Calculated properties

Ga5As3Te3 (Cm) by a fit to the RPA's screening (on r2SCAN's bands) -> range-separation parameter 1.18 Å⁻¹
CoO2 (C2/m), (10-1) facet, on: cation, u: Co 4 by r2SCAN+U with 4 eV on Co -> adsorption energy of CO at a cation site -0.37 eV
Pd3Y4Si (Pmm2) by r2SCAN+rVV10 -> V/N 22.2 Å3/atom
AlPO4 (Pnma) by r2SCAN+U -> modulus of rigidity (G) 83 GPa, elastic modulus (E) 193 GPa [measured: AlPO4 (α-quartz type, P3121): shear modulus 33.02 GPa (298 K, Hill average from single-crystal constants, ultrasonic pulse)]
Co4Fe5 (I4/mmm), Pt in dilute solid solution by r²SCAN -> solution energy of Pt -0.28 eV, Pt dissolution enthalpy under solute-saturated conditions 0.29 eV, change in crystal volume on incorporating a single platinum impurity 5.9 Å3
B16As8P7N (I-4), (211) surface by r²SCAN (remark: may be polar) -> surface energy γ 1.86 J m-2
Sc2Nb3Si3 (Amm2) by r²SCAN -> modulus of rigidity (G) 92 GPa, elastic modulus (E) 229 GPa
Y3As2Te (I4/mmm) by r²SCAN -> magnetization M 0.00 μB/atom
In2SrO4 (Fd-3m) by HSE -> theoretical Eg 3.30 eV [measured: In2SrO4 (tunnel structure, Pnma): band gap 3.6 eV]
Pt3La (Pm-3m) by r²SCAN -> magnetization M 0.00 μB/atom
Pd3Zr7 (P63mc) by r²SCAN -> magnetization M 0.00 μB/atom
Hf3CN2 (Immm) by r²SCAN -> ρ_calc 13.44 g/cm³, E_compound − E_competing phases -1 meV atom⁻¹, density of states at the Fermi level 0.25 per eV per atom